First-principles data

At the PBEsol level, the neutral In vacancy in ordered YIn₀.₅Al₀.₅N₂ (Pm, monoclinic) (pure-element reservoirs, 32-atom supercell) shows an energy of formation of 5.68 eV.

At the vdW-DF2 level, the neutral Te vacancy (site 2 of 2) in ordered BaSe₀.₂₅Te₀.₇₅ (Cmmm, orthorhombic) (supercell size: 32 atoms) shows a total spin moment per cell of 0.000 μB and a maximum site-projected spin moment of 0.000 μB.

At the r2SCAN+D3(BJ)-ATM level, a (110)-oriented GaPdY₂ surface (Fm3̄m, cubic) (5.0 Å slab) shows a density of states within about 0.2 eV of the Fermi energy of 0.937 states/eV per atom.

According to TM, neutral Mo on the Te site in ordered MoS₁.₅Te₀.₅ (Pmc2₁, orthorhombic) (pure-element reservoirs, 24-atom supercell) (remark: doubtful: it includes the strain energy of another functional's geometry) has an energy of formation of 4.25 eV.

According to r2SCAN, the (001) surface of GaNbO4 (P2/c) (4.9 Å film) has an ionization potential of 7.32 eV.

At the mBEEF level, the (010) surface of Fr2Zn2Te3 (C2/m) (6.7 Å film) (remark: doubtful: the cell's symmetry or starting geometry may have kept it from a lower structure) shows an E_vac − E_CBM of 2.44 eV.

At the HSE06+D3(BJ) level, a two-dimensional crystal of ordered WS₁.₅Te₀.₅ (C2/m, monoclinic) (layer count 4) shows a computed band gap of 1.22 eV.

According to LDA, B2 ScAl (Pm-3m) has a density of states within about 0.4 eV of the Fermi energy of 0.539 states/eV per atom.

At the r2SCAN+SOC level, Ge at the Sn position in Sn₂TaHfS₈ (C2/m, monoclinic) (1 out of 4) shows a density of states within about 0.4 eV of the Fermi energy of 0.225 states/eV per atom.

According to PBEsol, the (11-20) surface of Nb2GaC (R-3m) (9.4 Å film) has a density of states within about 0.2 eV of the Fermi energy of 0.594 states/eV per atom.

According to HSE06+SOC, Ti at the Sb position in Tl₂LiSbCl₆ (C2/m, monoclinic) (1 out of 4) has a computed maximum bandgap in the neighbourhood of the Fermi energy of 2.910 eV, a computed E_LUMO − E_HOMO of 2.910 eV, a total spin moment per cell of 0.999 μB, a maximum site-projected spin moment of 0.896 μB and a maximum absolute local orbital moment of 0.031 μB.

According to r2SCAN, a (110)-oriented Fe₂Sc₃Mg surface (P4/mmm, tetragonal) (11.0 Å slab) has a mean nearest-neighbour (NN) spacing of 2.705 angstrom, a vertical distance between the film's topmost and bottommost nuclei of 9.794 angstrom and a shortest nearest-neighbor distance of 2.588 angstrom.